Hf6Rh5Ir [Immm] | r2SCAN | volume per atom 17.3 Å3/atom
tetragonal Au2 Rh1 Ti1 [P4/nmm] | r2SCAN | plasma frequency ωp 4.15 eV | root-mean-square Fermi velocity 4.09 ×10⁵ m/s | electrical resistivity times electron MFP 12.9 ×10⁻¹⁶ Ω m² | lowest Drude plasma frequency 4.05 eV | largest intraband plasma frequency 4.34 eV | resistivity scaling figure of merit ρλ for the best axis 10.6 ×10⁻¹⁶ Ω m²